Computed values

r²SCAN+rVV10 predicts that HgP2 (P63/mmc) has a shear modulus of 19 GPa and a Young's modulus of 47 GPa.

r2SCAN meta-GGA predicts that Cu2GeSe2Te (Imm2) has a formation energy of -0.24 eV/atom.

the study of a defect (r²SCAN+rVV10, against HSE06's band edges) predicts that a H interstitial (H_i) in B3Be2Cu3Te8 (Pc) has a defect's formation energy in mid-gap, under the growth that favours it of 0.82 eV.

r2SCAN meta-GGA predicts that Cu6Ni4Pt4Sb5 (I-4) has a formation energy of -0.09 eV/atom.

r2SCAN meta-GGA gives Hf12SiTi35 (Amm2) a density of 7.22 g/cm³, a cohesive energy of 5.10 eV/atom and a states at Fermi level of 0.872 per eV per atom.

r²SCAN, from the Fermi surface predicts that MoNi12Zn3 (P4/mmm) has a mean plasma frequency of 2.57 eV.

r²SCAN+U gives ZnMnMo4O8 (F-43m) a bulk modulus of 163 GPa.

r2SCAN meta-GGA gives HfC (P63/mmc) a shear modulus of 178 GPa and a Young's modulus of 429 GPa. Experiment gives HfC (Fm-3m) a shear modulus of 193 GPa (300 K) and a Young's modulus of 410 GPa (ceramic).

r2SCAN meta-GGA gives GaN4Zr4 (Cmcm) a bulk modulus of 195 GPa.

r2SCAN meta-GGA gives a neutral O vacancy in CaTh4(AsO4)6 (C2) (O-rich) a formation energy of 2.12 eV.

r²SCAN+U+rVV10 predicts that ordered W0.6Mo0.4O3 (P21/m) has a formation energy of -2.01 eV/atom.

DFT (PBEsol) predicts that cubic perovskite BRh3Y has a net magnetic moment of 0.00 μB/atom.